Crystal; Symmetry; Case; Method; Remark; Result
Nb2SSe3; P-6m2; -; DFT-LDA; -; N(E) within ~0.4 eV of EF 0.747 states/eV per atom
Ag9ZnIn2; P4/mmm, #123; -; HSE03; -; N(E) within ~0.4 eV of EF 0.266 states/eV per atom
MoAl5; R-3c, #167; Au substitutional on Mo (Au_Mo), site fraction 1/8; rev-vdW-DF2; -; N(E) within ~0.4 eV of EF 0.319 states/eV per atom
Ti4GaAlN2; P-6m2, #187; neutral Al-on-Ti antisite (Al_Ti) (site 2 of 2), 32-atom supercell; GGA-PBEsol; -; N(E) within ~0.4 eV of EF 0.420 states/eV per atom
ZrPt5Zn4; P4/mmm, #123; -; r²SCAN; -; N(E) within ~0.4 eV of EF 0.343 states/eV per atom
Ta2WSe2Te4; P3m1, #156; -; HSE; -; N(E) within ~0.4 eV of EF 0.447 states/eV per atom
L12 titanium trialuminide; -; Nb substitutional on Al (Nb_Al), site fraction 1/24; HSE; -; N(E) within ~0.4 eV of EF 0.391 states/eV per atom
Hf6CN2; P-31m, #162; neutral interstitial H (H_i), 27-atom supercell; optB88-vdW; -; N(E) within ~0.4 eV of EF 0.659 states/eV per atom
1T-vanadium(IV) selenide; -; S substitutional on Se (S_Se), site fraction 1/18; r²SCAN+D3(BJ)-ATM; doubtful: the cells may differ in a second way, such as a distortion that only some of them made, so their differences needn't come from the stated change; "N(E) within ~0.4 eV of EF 0.466 states/eV per atom; electron spin polarization in an energy window around EF 70.65 %; net μ_spin per cell 9.796 Bohr magnetons; largest local magnetic moment (spin contribution) 1.329 Bohr magnetons"
Nb4Si4BiSb3; I4mm, #107; -; r²SCAN; -; "N(E) within ~0.4 eV of EF 0.216 states/eV per atom; enthalpy of mixing ΔH_mix from the P4/nmm end members NbSiSb and NbSiBi 7.156 meV per atom"
Zr4In2N; I4_1/amd, #141; Mo substitutional on Zr (Mo_Zr) (14-fold site), site fraction 1/16; GGA-PBEsol; -; N(E) within ~0.4 eV of EF 0.642 states/eV per atom
Y6RhZn5; C2/m, #12; -; r²SCAN; -; N(E) within ~0.4 eV of EF 0.614 states/eV per atom
Sc4ZnS2; P21/m; N substituting for S, 1 in 8; HSE; -; N(E) within ~0.4 eV of EF 0.445 states/eV per atom
CoCrFeO4; Imma, #74; neutral O vacancy defect (Vac_O) (next to 1 Co, 2 Cr and 1 Fe), 28-atom supercell; GGA-PBEsol; not the ground state; "N(E) within ~0.4 eV of EF 0.640 states/eV per atom; electron spin polarization in an energy window around EF -39.99 %; net μ_spin per cell 27.99 Bohr magnetons; largest local magnetic moment (spin contribution) 3.350 Bohr magnetons"
Ti2SiAsTe2; -; sheet; HSE; -; N(E) within ~0.4 eV of EF 0.255 states/eV per atom
L12 VCo3; -; Pt substitutional on vanadium (Pt_V), site fraction 1/8; rev-vdW-DF2; -; N(E) within ~0.4 eV of EF 1.195 states/eV per atom
SnGeSe3; P-31m; -; rev-vdW-DF2; -; N(E) within ~0.4 eV of EF 0.361 states/eV per atom
Sc2Zn3Si; Fmmm, #69; neutral Sc vacancy defect (Vac_Sc) (next to 2 Sc, 2 Si and 10 Zn), 36-atom supercell; HSE; -; N(E) within ~0.4 eV of EF 0.416 states/eV per atom
Sc2Sn3Bi; I41/amd; Sb substituting for Sn (next to 2 Bi, 6 Sc and 4 Sn), 1 in 12; GGA-PBEsol; doubtful: it relaxed to a cell whose proportions differ from the given one's by over 8%; N(E) within ~0.4 eV of EF 0.484 states/eV per atom
Sr4Pd4Au4As4BiSb3; I4mm; -; r²SCAN; -; "N(E) within ~0.4 eV of EF 0.402 states/eV per atom; enthalpy of mixing ΔH_mix from the P4/nmm end members SrPdAuAsSb and SrPdAuAsBi -2.518 meV per atom"
ordered Sn0.5Si3.5C; Cm, #8; neutral interstitial Li (Li_i), 30-atom supercell; r²SCAN+SOC; -; N(E) within ~0.4 eV of EF 0.111 states/eV per atom
ScCo2NiC; P4/mmm, #123; neutral Ni vacancy defect (Vac_Ni), 30-atom supercell; GGA-PBEsol; -; N(E) within ~0.4 eV of EF 0.595 states/eV per atom
Ti6Rh7Al16; Fm-3m; -; vdW-DF2; -; N(E) within ~0.4 eV of EF 0.566 states/eV per atom
Rh3Cu; C2/m, #12; neutral Rh vacancy defect (Vac_Rh) (site 2 of 3), 32-atom supercell; GGA-PBEsol; -; N(E) within ~0.4 eV of EF 1.470 states/eV per atom
Hf3CN2; P4/mmm, #123; Sn substitutional on Hf (Sn_Hf) (next to 2 C and 4 N), site fraction 1/24; r²SCAN; -; N(E) within ~0.4 eV of EF 0.234 states/eV per atom
Ba3CaSn2O9; P-3m1, #164; neutral O vacancy defect (Vac_O) (next to 1 Ca and 1 Sn), 30-atom supercell; GGA-PBEsol; -; N(E) within ~0.4 eV of EF 0.643 states/eV per atom
Zr5Si2As; Fmmm, #69; neutral interstitial N (N_i), 32-atom supercell; DFT-LDA; -; N(E) within ~0.4 eV of EF 0.732 states/eV per atom
Sc2Co3Pt; P6_3/mmc, #194; neutral Sc-on-Co antisite (Sc_Co), 36-atom supercell; HSE; -; "N(E) within ~0.4 eV of EF 0.442 states/eV per atom; electron spin polarization in an energy window around EF -14.80 %; net μ_spin per cell 19.46 Bohr magnetons; largest local magnetic moment (spin contribution) 1.880 Bohr magnetons"
Y3Sb2S; P-3m1, #164; Sn substitutional on Sb (Sn_Sb), site fraction 1/8; HSE; -; N(E) within ~0.4 eV of EF 0.229 states/eV per atom
Pd5SnGe; P4/mmm, #123; Cd substitutional on Sn (Cd_Sn), site fraction 1/4; optPBE-vdW; -; N(E) within ~0.4 eV of EF 0.261 states/eV per atom
In4N2PSb; Amm2; -; GGA-PBEsol; -; N(E) within ~0.4 eV of EF 0.200 states/eV per atom
In4Al2N5As; Cm, #8; Ga substitutional on Al (Ga_Al) (4-fold site), site fraction 1/6; r²SCAN+SOC; -; N(E) within ~0.4 eV of EF 0.062 states/eV per atom